InSiO3 (P-31m, No. 162) by DFT (LDA) → mean electron mass 0.33 m_e